| compound | space group | theory | charge-current spin polarization Pj (majority spin positive) [%] | smallest principal plasma frequency [eV] | largest plasma energy ħω_p along any direction [eV] | ρλ product [10⁻¹⁶ Ω m²] | ρ0λ along the optimal transport axis [10⁻¹⁶ Ω m²] | ρλ figure of merit along the least favorable axis [10⁻¹⁶ Ω m²] |
|---|---|---|---|---|---|---|---|---|
| InMg₂N | P6₃/mmc, #194 | r²SCAN | 0.00 | 2.03 | 5.80 | 18.7 | 14.1 | 54.9 |
| Ta₅B₆ | Cmmm, #65 | r²SCAN | 0.00 | 4.98 | 5.51 | 13.0 | 11.9 | 14.4 |
| L12 Ni3Ge | Pm-3m | r²SCAN | 0.00 | 1.91 | 1.91 | 25.3 | 25.3 | 25.3 |
| CsRh4Sb12 | Im-3 | r²SCAN | 0.00 | 1.69 | 1.69 | 46.0 | 46.0 | 46.0 |